Calculated properties

formula & space group & theory & result \\
\hline
calcium cadmium oxide Ca$_3$CdO$_4$ & Pmmn, orthorhombic & HSE06 hybrid DFT & computed least direct gap 3.73 eV \\
calcium hafnium nitride Ca$_4$HfN$_4$ & P-1, triclinic & HSE06+D3 & computed least direct gap 2.37 eV; density 4.51 g/cm³; energy above competing phases 13 meV/atom \\
scandium indium oxide ScInO$_3$ & R-3, rhombohedral & HSE06 hybrid DFT & computed least direct gap 5.09 eV \\
Ag2MgSiS4 & I-42m & HSE06 hybrid DFT & computed least direct gap 2.76 eV \\